Computed values

Cd2Hg2SeTe3 (space group Pmm2) / Stillinger-Weber (force field) (remark: without LO-TO splitting) / top optical phonon: 228 cm-1
calcium titanium tin oxide Ca2TiSnO6 (space group P4/mmm), external pressure of 12 GPa / DFT (PBE) (remark: doubtful) / mean electron mass: 0.63 m_e
Y-Fe compound YFe2 (space group P63/mmc) / LAK (remark: doubtful: it includes the strain energy of another functional's geometry) / energy of formation: 0.26 eV/atom
HfO2 (space group Pca21) / DFT (PBEsol) / density: 10.70 g/cm³ / mean distance to the nearest neighbour: 2.054 Å / lattice constant a: 5.205 Å / lattice constant b: 4.998 Å / lattice constant c: 5.021 Å / shortest distance from Hf to another atom: 2.026 Å; vs experiment: HfO2 (phase not stated): density 10.2 g/cm³